Simulation summary

Task: estimate the vdW-DF2 result for a palladium dopant on a copper site (PdCu) in CuCaP (space group P6$_3$/mmc, hexagonal) (1-in-8 replacement) (remark: doubtful: the average over energy may be far from the value at the Fermi level itself, and can even change the other way).
Answer: electronic density of states near the Fermi level (within about 0.4 eV) 0.127 states/eV per atom

Task: estimate the DFT-LDA result for Fe$_2$BaSe$_3$ (space group Cmcm, orthorhombic).
Answer: electronic density of states near the Fermi level (within about 0.4 eV) 0.696 states/eV per atom

Task: estimate the DFT (PBE) result for B20 NiSi (space group P213).
Answer: electronic density of states near the Fermi level (within about 0.4 eV) 0.374 states/eV per atom

Q: What does GFN1-xTB (tight binding) give for a neutral Nb-on-W antisite in NbWSSe3 (space group P3m1) (24-atom cell) (remark: doubtful: it relaxed to a cell whose proportions differ from the given one's by over 8%)?
A: The electronic density of states near the Fermi level (within about 0.4 eV) is 0.708 states/eV per atom.

Task: estimate the rev-vdW-DF2 result for neutral antisite molybdenum on the titanium sublattice (MoTi) in MoTiWS$_6$ (space group P3m1, trigonal) (calculated in a cell of 36 atoms) (remark: doubtful: the average over energy may be far from the value at the Fermi level itself, and can even change the other way).
Answer: electronic density of states near the Fermi level (within about 0.4 eV) 0.236 states/eV per atom

Task: estimate the DFT (PBEsol) result for D019 Al$_3$Y.
Answer: electronic density of states near the Fermi level (within about 0.4 eV) 0.342 states/eV per atom

Q: What does DFT (PBE) give for Sc$_3$BTl (space group Pm$\bar{3}$m, cubic) (remark: doubtful)?
A: The electronic density of states near the Fermi level (within about 0.4 eV) is 0.785 states/eV per atom.

Q: What does SCAN give for ordered Ni$_3$Ge$_{0.5}$Si$_{0.5}$ (space group P4/mmm, tetragonal) (remark: doubtful)?
A: The electronic density of states near the Fermi level (within about 0.4 eV) is 0.559 states/eV per atom.

Task: estimate the DFT (PBEsol) result for a neutral vacancy on the silicon sublattice (VSi) in FeB-type LaSi (space group Pnma, orthorhombic) (calculated in a cell of 32 atoms).
Answer: electronic density of states near the Fermi level (within about 0.4 eV) 0.870 states/eV per atom

Q: What does PBE+D3(BJ) give for an antimony dopant on a molybdenum site (SbMo) (site 2 of 2) in NbMo$_2$TiS$_8$ (space group P3m1, trigonal) (1-in-6 replacement)?
A: The electronic density of states near the Fermi level (within about 0.4 eV) is 0.406 states/eV per atom.

Q: What does DFT-LDA give for Zn substituting for Cu in YPtCu4 (space group F-43m) (1 in 16)?
A: The electronic density of states near the Fermi level (within about 0.4 eV) is 0.482 states/eV per atom.

Task: estimate the r²SCAN+SOC result for neutral antisite indium on the antimony sublattice (InSb) (next to 4 In) in GaIn$_2$Sb$_3$ (space group P3m1, trigonal) (calculated in a cell of 24 atoms).
Answer: electronic density of states near the Fermi level (within about 0.4 eV) 0.187 states/eV per atom